## a-InGaZnO$_{4}$ (low density, 4.75 g/cc), O atom (bonded to 2 In and 2 Zn; 3.17 Å from the defect) at an O vacancy (charge +2; the missing O was bonded to 2 In, 1 Ga and 1 Zn; nearest metals Ga at 2.1 Å, In at 2.2 Å, In at 2.7 Å, Zn at 2.9 Å and Ga at 3.1 Å)
r2SCAN results
remark: not checked against measurements; a learned potential made the glass; includes a lasting rearrangement of the glass; without the cell's charged background, about 0.2 eV higher per unit of positive charge; with the core hole its sign may differ
initial-state O 1s binding-energy shift (relative to its element's mean in the defect-free film): 0.51 eV
initial-state O 1s binding-energy shift (relative to the same atom without the defect): 0.37 eV